Calculated properties

Cl on O's site in amorphous InGaZnO4 (cooled at 270 K/ps), charge +1, as a chloride ion, with Cl bonded to Zn at 2.25 Å, Zn at 2.50 Å by r²SCAN (remark: a learned potential made the glass) -> highest local vibrational mode frequency of the defect (harmonic, frozen host) 287 cm-1, Bader effective charge of that Cl -0.65 e